DFT results

r²SCAN+rVV10 run on SnGeS2 (P21/m) finished: elastic shear modulus = 23 GPa, Young's modulus = 55 GPa
r²SCAN+rVV10 run on P2O3 (P21/c) finished: elastic shear modulus = 19 GPa, Young's modulus = 43 GPa
DFT (PBEsol) run on B9C2N9 (#160) finished: elastic shear modulus = 398 GPa, Young's modulus = 891 GPa
r²SCAN+D4 run on Mo5P4Te2 (#160) finished: elastic shear modulus = 59 GPa, Young's modulus = 144 GPa
DFT (r2SCAN) run on LaNb4O6 (#123) finished: elastic shear modulus = 115 GPa, Young's modulus = 293 GPa
DFT (r2SCAN) run on TaVWRe (F-43m) finished: elastic shear modulus = 118 GPa, Young's modulus = 309 GPa
DFT (PBEsol) run on AlOs4Si3 (#229) finished: elastic shear modulus = 132 GPa, Young's modulus = 344 GPa
r²SCAN+rVV10 run on Sc3Sb2S (P-3m1) finished: elastic shear modulus = 50 GPa, Young's modulus = 124 GPa
DFT (r2SCAN) run on CsN2V (#64) finished: elastic shear modulus = 14 GPa, Young's modulus = 36 GPa
r²SCAN+U run on AlMoO3 (#11) finished: elastic shear modulus = 62 GPa, Young's modulus = 160 GPa
r²SCAN+rVV10 run on AlGa2LiMgTe4 (#14) finished: elastic shear modulus = 17 GPa, Young's modulus = 46 GPa
DFT (r2SCAN) run on Mg2SnGeSb4 (I-4) finished: elastic shear modulus = 20 GPa, Young's modulus = 51 GPa
DFT (r2SCAN) run on CaPt3O7 (R-3) finished: elastic shear modulus = 27 GPa, Young's modulus = 74 GPa
DFT (r2SCAN) run on Ba5Nb3O13Zr (#107) finished: elastic shear modulus = 78 GPa, Young's modulus = 200 GPa
DFT (PBEsol) run on C4Mg6O7Si4 (#164) finished: elastic shear modulus = 138 GPa, Young's modulus = 329 GPa
DFT (r2SCAN) run on Al4P4SZn (#156) finished: elastic shear modulus = 47 GPa, Young's modulus = 119 GPa